DFT results

Within LAK on r2SCAN geometries, an In atom (bonded to 5 O and 1 H; to 5 O without the defect; 1.92 Å from the defect) at interstitial H (charge -1; as H on metal; nearest metals In at 1.9 Å, In at 1.9 Å, Ga at 3.2 Å, Ga at 3.2 Å and Zn at 3.3 Å) in a-InGaZnO4 at a low density of 4.75 g/cm³ (remark: such values missed their lab check, which had only other elements; a learned potential made the glass; usually not the lowest form at this charge; includes a lasting rearrangement of the glass) is found to have a ¹¹⁵In NMR quadrupolar coupling parameter C_Q of -150 MHz.